Calculated properties

Pt1 Se1 Te1 in P3m1 / r2SCAN / mean density of states in a window of roughly ±0.2 eV centred on E_F: 0.299 states/eV per atom
ordered Zr₀.₅Ti₀.₅Si in Pmmn / LDA / mean density of states in a window of roughly ±0.2 eV centred on E_F: 0.393 states/eV per atom
W2AuAl5 in P4/mmm, +0.5% biaxial strain in the (001) plane / PBEsol (remark: doubtful) / mean density of states in a window of roughly ±0.2 eV centred on E_F: 0.210 states/eV per atom
ReMnAl2Ge2 in P-4m2 / PBEsol / mean density of states in a window of roughly ±0.2 eV centred on E_F: 0.380 states/eV per atom / near-E_F spin polarization: -24.34 % / largest local magnetic moment (spin contribution): 2.525 Bohr magnetons
NiAs-type CrSb in P63/mmc, spins alternating (0001) planes / r2SCAN (remark: doubtful) / mean density of states in a window of roughly ±0.2 eV centred on E_F: 0.352 states/eV per atom / mean carrier speed at the Fermi energy: 3.461 10⁵ m/s
La1 O6 Sc1 Ti2 in Cm / PBEsol / mean density of states in a window of roughly ±0.2 eV centred on E_F: 0.369 states/eV per atom
La8 Te1 in P6̄2m, +3% shear, axes [112̄0] and [11̄00] / PBEsol / mean density of states in a window of roughly ±0.2 eV centred on E_F: 1.486 states/eV per atom / strain energy: 1.212 meV per atom / τ: 0.378 GPa
3R-TaS₂ / LDA / mean density of states in a window of roughly ±0.2 eV centred on E_F: 0.745 states/eV per atom / mean carrier speed at the Fermi energy: 2.774 10⁵ m/s
perovskite-type LaRh₃B / PBE / mean density of states in a window of roughly ±0.2 eV centred on E_F: 0.738 states/eV per atom / unscreened plasma energy averaged over polarisation directions: 3.981 eV / (ρλ)_avg over directions: 11.98 10⁻¹⁶ Ω m²
Al1 Ti1 in P4/nmm / r2SCAN / mean density of states in a window of roughly ±0.2 eV centred on E_F: 0.912 states/eV per atom / mean carrier speed at the Fermi energy: 2.585 10⁵ m/s
Sn5C4Ge in R3m, at 5 GPa / LDA / mean density of states in a window of roughly ±0.2 eV centred on E_F: 0.129 states/eV per atom
Cd2 S3 Sn2 Te1 in P3m1 / r2SCAN / mean density of states in a window of roughly ±0.2 eV centred on E_F: 0.048 states/eV per atom
β-MoB in Cmcm, under 2.5 GPa / r2SCAN / mean density of states in a window of roughly ±0.2 eV centred on E_F: 0.414 states/eV per atom / mean carrier speed at the Fermi energy: 6.150 10⁵ m/s / melting temperature T_m: 2824 K; vs measured: MoB (β, orthorhombic, Cmcm) at ambient pressure: melting point 2600 °C, or 2873 K
Ca1 O3 Ru1 in I4/mcm / PBE (remark: doubtful) / mean density of states in a window of roughly ±0.2 eV centred on E_F: 0.524 states/eV per atom / near-E_F spin polarization: -39.79 % / largest local magnetic moment (spin contribution): 1.292 Bohr magnetons
Ag3 Bi1 in Pmm2 / rSCAN / mean density of states in a window of roughly ±0.2 eV centred on E_F: 0.293 states/eV per atom / mean carrier speed at the Fermi energy: 9.844 10⁵ m/s
Ge1 O2 Ta2, 2D form / WC / mean density of states in a window of roughly ±0.2 eV centred on E_F: 0.582 states/eV per atom